First-principles data

1. a-Al$_{2}$O$_{3}$ (7.2 OH/nm²), surface Al atom (bonded to 5 O, and to N of the adsorbate; 1.9 Å below the adsorbate-free surface's top heavy atom) beside intact adsorbed (3-aminopropyl)triethoxysilane, coverage 0.45 × 10¹⁴ cm⁻²: r2SCAN+rVV10 (remark: one small patch, and a learned potential made the glass; the surface is metastable, as it has a lower form) shortest bond length Al-O 1.83 Å, longest bond length Al-O 2.16 Å, bond length Al-N (to the adsorbate) 2.01 Å